Calculated properties

DFT (r2SCAN) gives O vacancy in the vicinity of the a-Al$_{2}$O$_{3}$/a-ZrO$_{2}$ interface (interface 1, depth 5.2 Å into a-Al$_{2}$O$_{3}$, 3 aluminum neighbors) (remark: one site in one model; a metastable level in HSE06; the same calculation in HSE06 missed its lab check) a (+1/0) charge transition level above the VBM of amorphous ZrO$_{2}$ of 1.75 eV.